Calculated properties

tetragonal Ir-Cu-Zn compound Ir2CuZn [P4mm] | PET-MAD-S 1.6 (machine-learned potential) | lowest optical phonon at the zone centre (negative if imaginary) 106.8 cm⁻¹
rhombohedral Sn2GeSi2 [R-3m], -1.6% equibiaxial strain in (0001) | PBEsol | calculated band gap 0.0 eV
monoclinic sodium calcium chloride Na2CaCl4 [C2/m] | vdW-DF3-opt2 | volume 25 Å³ per atom
In3AsSb2 [P3m1] | r2SCAN | density of states within about 0.2 eV of the Fermi level 0.029 states/eV per atom